Computed values

formula & space group & system & functional & remark & result \\
\hline
Pd2TeSeS2 & - & freestanding sheet & DFT (PBEsol) & - & calculated band gap 1.2 eV \\
CdZn5O6 & Pmm2 & +2.4% biaxial strain in the (001) plane & DFT (PBEsol) & - & hole mass (harmonic mean over directions) 0.233 m_e \\
Sb2MnFeO6 & R3 & - & DFT (PBEsol) & - & density of states within about 0.2 eV of the Fermi level 0.344 states/eV per atom; spin polarisation near the Fermi level -100 %; largest spin moment on one atom 3.623 μB \\
WMo2 intermetallic & C2/m, monoclinic & - & DFT (PBE) & - & density of states within about 0.2 eV of the Fermi level 0.543 states/eV per atom \\
indium gallium nitride InGa3N4 & R3m, rhombohedral & - & DFT (PBE) & - & density 6.154 g/cm³; mean distance to the nearest neighbour 1.982 Å; lattice constant a 3.302 Å; lattice constant c 32.57 Å; mean distance from the N site to its 4 nearest neighbours 2.029 Å \\
cadmium tin oxide CdSn3O4 & P4mm, tetragonal & - & PBE+D3(BJ) & - & volume 18 Å³/atom \\
ZrTe2 & P-3m1 & +1.5% biaxial strain in the (0001) plane & PBE+D3(BJ) & without LO-TO splitting & top optical phonon 219 cm-1 \\
cubic SrVO3 & Pm-3m, cubic & +1% biaxial strain in (111), no Poisson relaxation & DFT (PBEsol) & - & mean distance to the nearest neighbour 2.075 Å; shortest distance from O to its first shell of neighbours 1.918 Å; longest distance from O to its first shell of neighbours 1.918 Å \\
Cd4Hg2S5Te & P3m1, trigonal & - & DFT (PBE) & - & volume 28 Å³/atom \\
Al4PAs3 & I-42m, tetragonal & - & WC & - & volume 22 Å³/atom \\
Hg2STe & R3m, rhombohedral & - & r2SCAN meta-GGA & - & volume 31 Å³/atom \\
Mg2TlGa intermetallic & F-43m, cubic & - & DFT (PBE) & doubtful & mean Fermi velocity 9.587 10⁵ m/s \\